Computed values

step CH3CH2I* → CH2CH2I* + H* on COD-precovered Ru(0001) (1.3 COD/nm²), 1.59 nm² cell, cod: 1,5-cyclooctadiene / RPBE//rev-vdW-DF2 (remark: any barrier to entering the layer is left out; the saddle is mainly another motion than the bond's breaking; a reactant or product has no intact minimum; further bonds break past the saddle) / saddle-point energy with respect to the gaseous reactant -0.04 eV
the reaction CH3OH* → CH3* + OH* on Ir(211) precovered with 12.8 F per nm², 1.09 nm² cell / RPBE//rev-vdW-DF2 (remark: the barrier may be far too high, as the path may not begin at the reactant's lowest pose; any barrier to entering the layer is left out) / saddle-point energy with respect to the gaseous reactant 1.27 eV
reaction HF* → F* + H* on Ru/Si-terminated CsCl-type RuSi(110) precovered with 10.3 F per nm², lateral cell area: 0.97 nm² / rev-vdW-DF2 (remark: this method missed its lab check on clean surfaces' barriers; the layer has a lower arrangement that the search missed; the barrier may be too high, as the path starts above the reactants' lowest state; the surface itself rearranges; counts from the reactant's rearranged layer; the top may be too high, as its layer is in a higher form than the reactant's; the search may have missed a lower arrangement of the layer; may include a further rebuilding of the surface; the layer is metastable; a lower path, on which other bonds change too, may exist) / saddle-point energy with respect to the gaseous reactant 1.25 eV
the reaction RhF6* → RhF5* + F* on Rh(111) precovered with 6.0 NH per nm², 1.01 nm² cell / r2SCAN+rVV10//rev-vdW-DF2 (remark: the same calculation in rev-vdW-DF2 missed its lab check on clean surfaces' barriers; the layer rearranges into a higher form than its reference, and a lower one may exist; any barrier to entering the layer is left out; the slab's lower magnetic state isn't used) / saddle-point energy with respect to the gaseous reactant -4.88 eV
HCOOH* → COOH* + H* on Cp-precovered Mo(321) (2.4 Cp/nm²), lateral cell area: 1.67 nm² / r2SCAN+rVV10//rev-vdW-DF2 (remark: the same calculation in rev-vdW-DF2 missed its lab check on clean surfaces' barriers; the layer has a lower arrangement that the search missed; the barrier may be far too high, as the path may not begin at the reactant's lowest pose; any barrier to entering the layer is left out) / saddle-point energy with respect to the gaseous reactant -1.28 eV
reaction SiCl4* → SiCl3* + Cl* on Si-terminated tetragonal MoSi2(112) precovered with 2.4 (CH3)3CN per nm², lateral cell area: 1.65 nm² / RPBE//rev-vdW-DF2 (remark: the barrier may be too high, as the path starts above the reactants' lowest state; the surface itself rearranges; the layer rearranges into a higher form than its reference, and a lower one may exist; the barrier may be too low, as DFT didn't follow the whole path) / saddle-point energy with respect to the gaseous reactant 2.18 eV
reaction Al(N(CH3)2)3* → Al(N(CH3)2)2* + N(CH3)2* on Al/Ni-terminated NiAl(110) precovered with 8.5 CO per nm², lateral cell area: 1.64 nm² / r2SCAN+rVV10//rev-vdW-DF2 (remark: the same calculation in rev-vdW-DF2 missed its lab check on clean surfaces' barriers; the surface itself rearranges; any barrier to entering the layer is left out) / saddle-point energy with respect to the gaseous reactant 0.35 eV
the reaction Co(acac)3* → Co(acac)2* + acac* on Si-terminated CoSi2(111) precovered with 5.4 Cl per nm², 1.49 nm² cell, acac: acetylacetonate / RPBE//rev-vdW-DF2 (remark: the barrier may be far too high, as the path may not begin at the reactant's lowest pose; a lower path may have been missed; DFT didn't follow the whole path) / saddle-point energy with respect to the gaseous reactant 2.38 eV